Simulation summary

| compound | space group | case | method | remark | result |
|---|---|---|---|---|---|
| Mg2 O7 Ta2 | P-1 | 600 K | r2SCAN | - | cubic anharmonic force as a percentage of the harmonic force at classical thermal displacements 20; 100 × τ_4ph⁻¹/τ_total⁻¹ for heat-carrying modes 16; percentage of lattice thermal conductivity from wave-like tunnelling 31 |
| Al1 Fe1 Hf1 Ir1 | F-43m | - | r2SCAN | - | highest longitudinal piezoelectric constant e 0.44 C m⁻²; maximum longitudinal piezoelectric coefficient d_33* 1.7 pC/N; highest piezoelectric d constant for shear deformation 2.9 pC/N; hydrostatic charge coefficient d_h (absolute value) 0.0 pC/N; maximum longitudinal piezoelectric voltage coefficient 4.5 mV m/N; highest electromechanical coupling constant K² (thickness mode) 0.1 % |
| K2Mn(SO4)2·2H2O | P-1 | - | r2SCAN+U and HSE06 | - | frequency of the highest polar LO mode 3626 cm⁻¹ |
| C1 La2 N2 O4 Si1 | P2_1/c | 300 K | r2SCAN | - | cubic anharmonic force as a percentage of the harmonic force at classical thermal displacements 15; 100 × τ_4ph⁻¹/τ_total⁻¹ for heat-carrying modes 14; percentage of lattice thermal conductivity from wave-like tunnelling 35 |
| O10 Sn3 Ti2 | Cmm2 | conduction-band electrons | r2SCAN with spin–orbit coupling | - | (S²σ/τ)_max at T = 300 K 3.0 ×10¹⁰ W/(m K² s); (S²σ/τ)_max at T = 600 K 5.8 ×10¹⁰ W/(m K² s); (S²σ/τ)_max at T = 900 K 8.1 ×10¹⁰ W/(m K² s) |
| Ca2 N2 Zn1 | I4/mmm | - | HSE06 with spin–orbit coupling | - | n_i(900 K) 1.5e+16 per cm³ |
| Cu1 F6 Nb1 | Fm-3m | - | HSE06 with spin–orbit coupling | The electrons are so heavy that they may hop rather than move in bands, which the calculation assumes | thermopower of the undoped material at 900 K assuming DOS-proportional scattering 917 μV K⁻¹ |
| Se2 Zr1 | P2_1/m | - | r2SCAN | - | frequency of the highest polar LO mode 261 cm⁻¹ |